Q: What does PBEsol give for MgCu4Sn (F-43m) (-2% biaxial strain in the (001) plane)?
A: The density of states within about 0.2 eV of the Fermi level is 0.150 states/eV per atom, the energy relative to the unstrained cell is 7.873 meV/atom and the mean in-plane stress, positive in tension is -4.622 GPa.

Task: estimate the HSE06 result for hexagonal gadolinium oxysulphide (P-3m1).
Answer: net magnetic moment 2.80 μB per atom

Task: estimate the r²SCAN+rVV10 result for Ge3Sb2Se2Te4 (R3m).
Answer: lowest optical phonon at the zone centre (negative if imaginary) 28.04 cm⁻¹

Q: What does PBEsol give for CoNi3Te8 (cobalt nickel telluride) (R-3)?
A: The longitudinal speed of sound in a polycrystal is 4.408 km/s, the transverse speed of sound in a polycrystal is 2.435 km/s and the elastic Debye temperature is 294.4 K.

Task: estimate the BEEF-vdW result for MgThBr6 (magnesium thorium bromide) (P-31m).
Answer: bulk modulus 10 GPa

Q: What does HISS give for V2MoAl (Immm) (remark: doubtful: it relaxed to a cell whose proportions differ from the given one's by over 8%)?
A: The volume is 13.9 Å³ per atom.

Q: What does HSE06 give for W2TaMo3 intermetallic (P2/m) (in the Ti2TaMo3 lattice)?
A: The calculated band gap is 0.00 eV.

Task: estimate the PBEsol result for SrSn4Se2S3 (Immm).
Answer: volume 25.5 Å³ per atom

Task: estimate the LDA result for In3Al2P3As2 (Imm2).
Answer: lowest optical phonon at the zone centre (negative if imaginary) 46.41 cm⁻¹

Task: estimate the GFN1-xTB (tight binding) result for Al6P5Sb (P3m1).
Answer: elastic constant C44 17.88 GPa, Poisson's ratio (Hill average) 0.366, Vickers hardness (empirical estimate) 3.145 GPa, longitudinal speed of sound in a polycrystal 5.967 km/s, transverse speed of sound in a polycrystal 2.745 km/s and elastic Debye temperature 328.9 K

Task: estimate the PET-OMAD-S (machine-learned potential) result for TaNbAsSb (Pc) (remark: without LO-TO splitting).
Answer: highest zone-center phonon frequency 295 cm⁻¹

Task: estimate the HSE06 result for Sc3Ru2Zn intermetallic (P4/mmm).
Answer: calculated band gap 0.00 eV

Task: estimate the PBEsol result for NaTlSe2 (sodium thallium selenide) (P-6m2).
Answer: bulk modulus 28 GPa

Q: What does EAM (force field) give for Ti2MoNi intermetallic (P4/mmm)?
A: The volume is 15.5 Å³ per atom.

Q: What does M06-HF give for B2Al4AsSb5 (P3m1) ([0001]–[1-100] shear strain: +2.25%)?
A: The calculated smallest direct gap is 4.756 eV.

Q: What does LDA give for Zr2Ge (zirconium germanide) (P4/nmm)?
A: The bulk modulus is 132 GPa.

Task: estimate the PET-OMAD-S+D3(BJ) (machine-learned potential) result for epsilon-indium(II) selenide ([1-100]–[0001] shear strain: +2.25%).
Answer: energy relative to the unstrained cell 0.682 meV/atom and shear stress 0.337 GPa

Q: What does r2SCAN give for molybdenum diarsenide (C2/m) (+4.5% [001] uniaxial strain)?
A: The longest distance from Mo to its first shell of neighbours is 3.290 Å and the mean transverse strain is -1.060 %.

Q: What does r2SCAN give for Ru2Ni intermetallic (P-3m1) (under biaxial strain of +2.4% in the (0001) plane)?
A: The lattice constant a is 2.706 Å, the lattice constant c is 6.242 Å, the density is 10.95 g/cm³, the mean distance to the nearest neighbour is 2.599 Å, the shortest distance from Ru to its first shell of neighbours is 2.597 Å and the longest distance from Ru to its first shell of neighbours is 2.706 Å.

Task: estimate the PET-OMAD-S+D3(BJ) (machine-learned potential) result for Ga2Al2As3Sb (C2) (under biaxial strain of -1% in the (001) plane).
Answer: volume 23.2 Å³ per atom

Q: What does r2SCAN give for hafnium zirconate (Pmmn) ([010]–[100] shear strain: +1.5%) (remark: without LO-TO splitting)?
A: The highest zone-center phonon frequency is 669 cm⁻¹.

Task: estimate the PBEsol result for YBS3 (C2/m).
Answer: lowest optical phonon at the zone centre (negative if imaginary) 108.0 cm⁻¹, mean electronic relative permittivity 7.925 and long-wavelength refractive index (mean over directions) 2.815

Task: estimate the DD-r²SCANH result for YSH (P-6m2) (+1.6% biaxial strain in the (11-20) plane).
Answer: calculated smallest direct gap 3.271 eV

Q: What does r2SCAN give for CaAuAs (calcium gold arsenide) (P-6m2) (under uniaxial strain of +4.5% in the [1-100] direction, other dimensions fixed)?
A: The lowest optical phonon at the zone centre (negative if imaginary) is 39.94 cm⁻¹.

Task: estimate the MACE-MPA-0 (machine-learned potential) result for BaSrO4 (barium strontium oxide) (Cmmm) (under biaxial strain of +1% in the (100) plane).
Answer: volume 16.5 Å³ per atom

Task: estimate the PET-OMat-S (machine-learned potential) result for La2CuBiS5 (lanthanum copper bismuth sulfide) (Ima2).
Answer: volume 22.0 Å³ per atom

Task: estimate the HSE06+BSE result for caesium iodide (P6_3/mmc).
Answer: binding energy of the lowest direct exciton 1.064 eV, energy of the lowest bright exciton 3.527 eV and refractive index at 589 nm with excitons 1.791
Measurements on CsI (Pm-3m) find a refractive index of 1.74 (mid-IR optics).

Task: estimate the r2SCAN result for IrPd3 intermetallic (Pm-3m).
Answer: resistivity at 300 K 6.6 μΩ cm

Q: What does r²SCAN+D3(BJ)-ATM give for CaMg2H6 (calcium magnesium hydride) (P4/mmm) (under biaxial strain of +2.4% in the (110) plane)?
A: The lowest optical phonon at the zone centre (negative if imaginary) is 124.2 cm⁻¹, the mean electronic relative permittivity is 3.529 and the long-wavelength refractive index (mean over directions) is 1.879.

Task: estimate the PBEsol+SOC result for MgZrAuZn intermetallic (F-43m) (remark: without LO-TO splitting).
Answer: highest zone-center phonon frequency 250 cm⁻¹

Task: estimate the optB88-vdW result for SrAgPt2Sn intermetallic (I-4m2).
Answer: formation energy -0.62 eV per atom

Task: estimate the DD-r²SCANH result for GaAl2BP4 (P3m1) (under biaxial strain of +0.5% in the (0001) plane).
Answer: calculated smallest direct gap 1.546 eV